Computed values

Al2In4N4SbP (space group #8) / PBEsol / volume: 17.5 Å³/atom
La8P4S3 (space group #12), neutral V_La defect (next to 3 P and 3 S), 30-atom simulation cell / HSE06 / density of states within about 0.4 eV of the Fermi level: 0.379 states/eV per atom